Calculated properties

SnSi7C8 (space group F-43m) / DFT (PBEsol) / ΔE_f -0.08 eV/atom
TiPtAu2 (space group Cmcm) / DFT (PBEsol) / ΔE_f -0.47 eV/atom
Tl2SrPb2Se4 (space group C2/m) / DFT-LDA (remark: doubtful: it includes the strain energy of another functional's geometry) / ΔE_f -0.64 eV/atom
LuPt2Al3 (space group P6/mmm) / r2SCAN meta-GGA / ΔE_f -1.05 eV/atom
ordered Zr0.5Hf0.5GeSb (space group P4mm) / optB86b-vdW / ΔE_f -0.58 eV/atom
NaAg4I5 (space group I4/mmm) / r2SCAN meta-GGA / ΔE_f -0.62 eV/atom
ordered CuSn0.5Si0.5S2 (space group I-42m) / DFT (PBEsol) / ΔE_f -0.43 eV/atom
Pb7S5Se2 (space group R3m) / GAM (remark: doubtful: it includes the strain energy of another functional's geometry) / ΔE_f -0.27 eV/atom
Sr2CuIn3 (space group Cm) / PET-OMat-S (machine-learned potential) / ΔE_f -0.36 eV/atom
Al4N3As (space group Pmm2) / DFT (PBEsol) / ΔE_f -0.98 eV/atom
Cs2TeF4Br2 (space group I4/mmm) / DFT (PBEsol) / ΔE_f -2.08 eV/atom
NiRh3Al6 (space group Amm2) / r2SCAN meta-GGA / ΔE_f -0.83 eV/atom
TiNbV2N4 (space group P3m1) / HSE06 hybrid DFT / ΔE_f -1.19 eV/atom
Al7NAs6 (space group R3m) / DFT (PBEsol) / ΔE_f -0.39 eV/atom
TaTi3C2 (space group P-3m1) / GAM / ΔE_f -0.23 eV/atom
LuBiO4 (space group C2/c) / HSE06 hybrid DFT / ΔE_f -1.98 eV/atom
LaPtN (space group P42/mmc) / HSE06 hybrid DFT (remark: doubtful: it includes the strain energy of another functional's geometry) / ΔE_f -0.98 eV/atom
PtZn2 (space group P-3m1) / RPA@PBEsol (remark: doubtful: it includes the strain energy of another functional's geometry) / ΔE_f -0.27 eV/atom
Rb3Ag2AuCl6 (space group C2/m) / DFT (PBEsol) / ΔE_f -1.14 eV/atom
Ba2Pb3SnS6 (space group C2) / HSE06 hybrid DFT / ΔE_f -1.11 eV/atom
TeP2O6F2 (space group P-3) / PBEsol+D3(BJ) (remark: doubtful: it includes the strain energy of another functional's geometry) / ΔE_f -2.01 eV/atom
OsRuSb4 (space group P2/m) / OFR2 / ΔE_f -0.17 eV/atom
stannite copper zinc germanium selenide (space group I-42m) / DFT-LDA (remark: doubtful: it includes the strain energy of another functional's geometry) / ΔE_f -0.33 eV/atom
MgScYAl (space group F-43m) / MS1 / ΔE_f -0.30 eV/atom
TaHf2MoCo2 (space group Fmm2) / r²SCAN+rVV10 / ΔE_f -0.13 eV/atom
NiAu3 (space group P63/mmc) / HSE06 hybrid DFT (remark: doubtful: it includes the strain energy of another functional's geometry) / ΔE_f 0.14 eV/atom
PbZn3Se2Te2 (space group Pm) / DFT (PBEsol) / ΔE_f -0.40 eV/atom
matlockite-type BaFI (space group P4/nmm) / PET-MAD-S 1.6 (machine-learned potential) / ΔE_f -3.31 eV/atom
Ti3SnC (space group Pm-3m) / GAM / ΔE_f -0.36 eV/atom
Cu3Zn (space group P-6m2) / optB86b-vdW / ΔE_f -0.02 eV/atom [experimental value: Cu3Zn (phase not stated): formation enthalpy = -30.1 kJ/mol (298 K)]
PoSe2 (space group C2/m) / HSE06+D3(BJ) / ΔE_f -0.06 eV/atom
InAuSn (space group F-43m) / HSE06 hybrid DFT / ΔE_f -0.18 eV/atom